First-principles data

DFT-HSE06 predicts that Ga$_{4}$BPAs$_{4}$ (Imm2) (-1% (100) biaxial strain) has a longest distance from Ga to its first shell of neighbours of 2.415 Å and a strain normal to the (100) plane of 0.541 %.
DFT-HSE06 predicts that Ag$_{2}$V$_{2}$TiSe$_{6}$ (P$\bar{3}$1m) has a largest spin moment on one atom of 2.124 μB.
DFT-r2SCAN gives HfTiCSi (Pm) (+1% biaxial strain in the (100) plane) a lattice constant a of 4.806 Å, a lattice constant b of 3.275 Å, a lattice constant c of 7.353 Å, a density of 7.731 g/cm³, a mean distance to the nearest neighbour of 2.235 Å and a shortest distance from Ti to its first shell of neighbours of 2.152 Å.
MACE-MPA-0 (machine-learned potential) gives Mg$_{5}$CrNi$_{2}$O$_{8}$ (P4/mmm) a shear modulus (Hill average) of 98.17 GPa, a Young's modulus (Hill average) of 242.7 GPa, an elastic constant C11 of 252.8 GPa, an elastic constant C12 of 101.5 GPa, an elastic constant C13 of 103.2 GPa and an elastic constant C33 of 257.1 GPa.